{"compound": "InGa4BP6", "space_group": "P3m1", "method": "DFT-PBEsol", "atomic volume [Å³/atom]": 19.5}